DFT results

Formula	Symmetry	Case	Theory	Remark	E$_{surf}$ [J/m2]	expt.
Ag	Fm-3m	(111) surface, 12.0 Å film	WC	doubtful: it includes the strain energy of another functional's geometry	1.02	Ag (Fm-3m): mean surface energy 1.12 J/m² (solid at melting point)
TaRe$_2$ (110) surface	I4/mmm	slab thickness = 6.7 Å	GGA-PBEsol	-	3.03	-
WRuO$_4$ (010) surface	Cmmm	slab thickness = 3.4 Å	GGA-PBEsol	-	0.91	-
HfTi$_3$N$_2$ (010) surface	Amm2	slab thickness = 6.9 Å	GGA-PBEsol	-	2.42	-